Simulation summary

Nb4ZrS9Te [P3m1] was studied in r²SCAN+D3(BJ) (remark: without LO-TO splitting), where its maximum zone-center phonon frequency (no LO-TO splitting) equals 394 cm-1.
LuFeNO [P4/mmm] was studied in PET-OMat-S (machine-learned potential) (remark: without LO-TO splitting), where its maximum zone-center phonon frequency (no LO-TO splitting) equals 512 cm-1.
Within HSE06, Sc2TiAlO [P4/mmm] (remark: without LO-TO splitting) is found to have a maximum zone-center phonon frequency (no LO-TO splitting) of 570 cm-1.
Within r²SCAN, TaNbAs4 [Cm] (+3% uniaxial strain along [001], other dimensions held) (remark: without LO-TO splitting) is found to have a maximum zone-center phonon frequency (no LO-TO splitting) of 268 cm-1.